Calculated properties

compound & symmetry & system & method & remark & result \\
\hline
β-Si3N4 & P63/m & Pd on Si's site, charge -2, spin 1, about Cs symmetry, nucleus: Si with 4 N at 1.64 to 1.77 Å, 2.95 Å from the atom with the most spin, mean of 2 alike & DD-PBE0 on HSE06 geometries & - & net spin on the atom (in its Voronoi cell) 0.013 electrons \\
Ga dangling bond (backed by three N) with Si in place of the Ga near the interface of HfO2 on GaN(0001) & - & 0.7 Å into the GaN from its (0001) gallium-face interface with HfO2 (interface 1) & HSE & one site in one model; this method missed its lab check & isotropic Si-29 hyperfine coupling of the atom with the most spin (charge state +1) -801.8 MHz \\
ZrSiO4 & I41/amd & F on O's site next to P on Si's site, charge -1, spin 1/2, about C1 symmetry, nucleus: Zr with 7 O at 2.14 to 2.33 Å and 1 F at 2.18 Å, with the most spin & DD-PBE0 on HSE06 geometries & this charge is never the stable one & net spin on the atom (in its Voronoi cell) 0.387 electrons \\
4H-SiC & P63mc & interstitial Co, 4H polytype, charge +1, 2 unpaired electrons, no free-carrier scattering, 1e20 defects/cm³, averaged over directions & r2SCAN + T-matrix and Boltzmann transport & this method missed its lab check on dopants that give free carriers; the defect's scattering is probably a little low; leaves out scattering by the defect's spin or reorientation & lattice thermal conductivity at 300 K (with only the defect's force-constant change, as if it had no mass) 336 W/(m K) \\
1L MoS2 covered by amorphous SiO2 & - & O atom (bonded to 3 Si at 1.76 to 1.78 Å; 5.0 Å from the defect's centre; 5.9 Å into the amorphous SiO2 from the interface) at an O vacancy (charge +2; 2.7 Å into the amorphous SiO2 from the interface) in a stack & r2SCAN ΔSCF on HSE06+D3(BJ) geometries & atoms' shifts narrowly missed their lab check; one small model of the interface; atoms move off their sites; not converged with the cell's size & core-level O 1s binding-energy shift (relative to the mean line inside the amorphous SiO2 without the defect) 3.24 eV \\
gas-phase protolysis Al(CH3CH(CH3)O)(CH3)2 + PH3 → Al(CH3CH(CH3)O)(CH3)(PH2) + CH4 & - & - & r2SCAN-D4//ωB97X-D3(BJ) & - & reaction enthalpy at 298 K -52.0 kJ/mol \\
reaction Rh(CH2CHCHCH2)(Cp)* → Rh(Cp)* + CH2CHCHCH2* on Rh(211) precovered with 1.7 (Cp) per nm² & - & surface cell area 1.78 nm² & RPBE//rev-vdW-DF2 & the layer rearranges into a higher form than its reference, and a lower one may exist; the search may have missed a lower arrangement of the layer; the reactant is unbound in this method, so this means little & activation barrier from the adsorbed reactant 0.41 eV \\
Cu2Al3 intermetallic & P-3m1 & freestanding [2-1-10]-oriented nanowire, 1.06 nm in diameter,, 25 atoms/cell, cell formula Al15Cu10 & PBEsol on rescaled r2SCAN geometries & not checked against measurements; run without spin, though it may be magnetic & excess energy over the bulk crystal (0 K) 0.557 eV/atom; excess energy per nominal surface area (0 K) 1.63 J/m² \\
slab model of the orthorhombic Pca21 HfO2 (001) surface (free-standing, 6 cation layers) & - & polarization along c, 1×2 cell, OH⁻-capped positive face and H⁺-capped negative face with 2 of each per cell, 1 Y replacing Hf with 1 extra H on interstitial sites per 52 Å² cell, dopants in the outermost cation layer of the OH⁻-capped face & PBEsol on r2SCAN+rVV10 geometries & the same calculation in r2SCAN+rVV10 missed its lab check; includes a rearrangement of a face with the dopants in the middle & segregation energy from the film's middle (negative if favorable) -0.890 eV per Y \\
amorphous In-Ga-Zn-O (In:Ga:Zn = 5:1:3) & - & In atom (neighbours O at 2.04, 2.20, 2.21, 2.35 and 2.43 Å; H at 1.89 Å; nearest metal Zn at 3.18 Å; 1.89 Å from the defect) at an O vacancy with one H 3.7 Å away (charge +1; as H on metal; the missing O was bonded to 3 In and 1 Zn; the metals nearest to the vacant site are Zn at 1.6 Å, In at 2.1 Å, In at 2.6 Å, Zn at 3.0 Å and In at 3.0 Å) & LAK on r2SCAN geometries & such values missed their lab check, which had only other elements; a learned potential made the glass & quadrupole coupling C_Q of ¹¹⁵In -281 MHz; field-gradient asymmetry η 0.68 \\
gas-phase proton-transfer reaction WCl4I2 + HI → WCl3I3 + HCl & - & - & CCSD(T)//ωB97X-D3(BJ) & the same calculation in ωB97M-V missed its lab check on transition metals' reaction enthalpies & reaction enthalpy at 298 K 3.2 kJ/mol \\
the aqueous cleavage of the Zr-O bond of Zr(OH)3-OZr(OH)3 (a cluster model of ZrO2) by oxalic acid & - & 3 further explicit waters, etchant at 1 mol/L, a path on which the metal first binds the new group & LC-ωPBE-D3(BJ)/SMD//B3LYP-D4 & this method missed its lab check; in ωB97M-V/SMD it lies below a neighboring minimum, so is no barrier from that side; includes the metal's uptake of water; the metal may hold too few waters; forms with a further bridge, which can be much lower, were left out & Gibbs energy of the first transition state relative to the separated reactants (Zr-O forms, 25 °C) -92.8 kJ/mol \\
the reaction SiH3Cl* → SiH3* + Cl* on Si-terminated CoSi2(111) precovered with 0.7 iPr-dad per nm² & - & 1.49 nm² cell, iPr-dad: 1,4-diisopropyl-1,4-diazabutadiene & RPBE//rev-vdW-DF2 & not checked against measurements & reaction energy (each species adsorbed separately) -0.63 eV \\
F-terminated α-Al2O3(0001) (15.3 F/nm²) & - & ligand transfer F* + SiCl(CH3)3 → Cl* + SiF(CH3)3, which hands Cl to a top Al atom (originally bonded to 3 O and 3 F), 1.37 nm² surface cell & ωB97M-V//r2SCAN+rVV10 & not checked against measurements; a surface atom is also pulled from its site & reaction energy (from the separated reactants to the adsorbed products, before desorption) 1.37 eV \\
amorphous In-Ga-Zn-O (In:Ga:Zn = 2:1:2) & - & O atom (bonded to 3 In and 1 Zn; 3.47 Å from the defect) at an O vacancy (charge 0; the missing O was bonded to 1 Ga and 3 Zn; nearest metals Zn at 1.2 Å, Ga at 1.9 Å, Zn at 2.3 Å, Zn at 2.6 Å and Zn at 3.6 Å) & r²SCAN & such values missed their lab check; a learned potential made the glass & quadrupole coupling C_Q of ¹⁷O -1.99 MHz; field-gradient asymmetry η 0.61 \\
bare NiAl(110) & - & ordered monolayer of the thiol C10H5F17S (R-SH → RS* + ½ H2, R = 1H,1H,2H,2H-perfluorodecyl), 2.47 molecules per nm², 2 per cell & optB88-vdW on rev-vdW-DF2 geometries & not checked against measurements; noisy by about 0.05 eV & work function of the uncoated surface 4.88 eV \\
thermal ALD cycle Mo(C6H6)2/purge/CH3CH2I/purge/H2/purge for Mo growth on Mo(110) & - & doses: 10 Pa for 2 s then 100 Pa for 10 s then 100 Pa for 10 s, with 5 s purges & a mean-field microkinetic model on r2SCAN+rVV10//rev-vdW-DF2 (worse than guessing on published processes) & this model missed its lab check; the model has no sink for the precursor's carbon, so any that stays limits growth; self-limited growth, with solid MoC favoured; not yet steady & net Mo growth per cycle (300 °C) 0.20 atoms/nm² \\
6-atom Re cluster on the Ti(0001) surface & - & not reacted with the substrate & RPBE & the same calculation in r2SCAN+rVV10 missed its lab check; a larger cell may hold a lower, longer shape; the slab's magnetism may be an artefact & energy of the heaped or upright form less the flat-lying form 1.28 eV \\
thermal atomic layer deposition of ruthenium on Ru(10-15) with Ru(C6H6)(CHD) as precursor and CH3OH as co-reactant & - & doses: 10 Pa for 2 s then 100 Pa for 10 s, with 5 s purges, chd: 1,3-cyclohexadiene & a mean-field microkinetic model on RPBE//rev-vdW-DF2 (worse than guessing on published processes) & this model missed its lab check; every site acts as a step edge in the model; the precursor already loosens a ligand as it lands; the model has no sink for the precursor's carbon, so any that stays limits growth; no sign that the precursor is stable; near this end, growth that counts as self-limited may still rise with the dose & highest temperature of the ALD window (scanned from 50 to 400 °C) 225 °C \\
titanium disilicide (TiSi2) & Cmcm & vacancy-mediated migration of Mn, Ti-site substitution plus Ti vacancy, a < c < b cell convention & r²SCAN & - & Bader charge of Mn (in the lowest state) 0.52 e; magnetic moment of Mn (in the lowest state) 2.88 μB; relaxation volume (in the lowest state) -6.9 Å³; shortest Mn-Si distance (in the lowest state) 2.53 Å \\
aluminum nitride (AlN) & - & B at an interstitial site (B_i), charge state +1 & r2SCAN + T-matrix & not checked against measurements; the defect's scattering is probably a little low; a charged defect's resonance can depend on the cell's size & lowest resonant phonon-scattering frequency (sharp or broad, from the scattering phase shifts) 5.4 THz \\
layered hexagonal (held flat) Al0.75Sc0.25N with Zn on 4.17% of the cation sites and Hf on 4.17% of the cation sites & - & stress-free, one quasi-random Al32Sc12Hf2Zn2N48 cell & r²SCAN & not checked against measurements & energy relative to the wurtzite phase 104.4 meV per formula unit \\
gallium nitride (GaN) & - & Al at the Ga position neighboring a Ga vacancy defect (Al_Ga–v_Ga), M_tot = 2 μ_B at q = +1, M_tot = 3 μ_B at q = 0, metastable state at q = +1 & HSE & may be a broken-symmetry spin state; the spin is unsure; such values missed their lab check & relaxation energy (charge +1, from the geometry of charge 0) 0.47 eV; Huang Rhys factor (charge +1, from the geometry of charge 0) 11; effective phonon energy (charge +1, along the +1/0 configuration coordinate) 35 meV; relaxation energy (charge 0, from the geometry of charge +1) 0.36 eV; Huang Rhys factor (charge 0, from the geometry of charge +1) 8.6; effective phonon energy (charge 0, along the +1/0 configuration coordinate) 31 meV \\
the gas-phase reaction CuF → Cu + F & - & - & CCSD(T)//PBE0-D3(BJ) & a large T1 diagnostic; the program warned about an electronic state & bond dissociation enthalpy at 298 K 408.7 kJ/mol \\